Task: estimate the PBEsol+U result for the (110) surface of NpO2 (Fm-3m) (5.6 Å film).
Answer: magnetic moment 1.00 μB per atom